First-principles data

- interstitial H near the interface of SiO2 on relaxed Si0.75Ge0.25(001), 8.6 Å into Si<sub>0.75</sub>Ge<sub>0.25</sub> from interface 1, Si coordination 2 (charge +1) and 1 (charge -1): HISS (remark: one site in one model; a metastable level in HSE06; its depth differs with its charge; the same calculation in HSE06 missed its lab check) (0/-1) charge transition level above the VBM of Si<sub>0.75</sub>Ge<sub>0.25</sub> 0.55 eV
- a Ge vacancy near the interface of pseudomorphic Si on Si0.75Ge0.25(001), 7.5 Å into the Si0.75Ge0.25 from interface 1, at a site bonded to 2 Ge + 2 Si: hybrid DFT (HSE06) (remark: one site in one model; includes a wider rearrangement of the stack; this method missed its lab check) (+1/0) charge transition level above the VBM of Si<sub>0.75</sub>Ge<sub>0.25</sub> 0.09 eV, E<sub>CBM</sub>(Si<sub>0.75</sub>Ge<sub>0.25</sub>) − ε(+1/0) 0.92 eV, (+1/0) charge transition level above the Si VBM 0.25 eV, CTL (+1/0) depth below the Si CBM 0.73 eV, (0/-1) charge transition level above the VBM of Si<sub>0.75</sub>Ge<sub>0.25</sub> 0.49 eV, E<sub>CBM</sub>(Si<sub>0.75</sub>Ge<sub>0.25</sub>) − ε(0/-1) 0.52 eV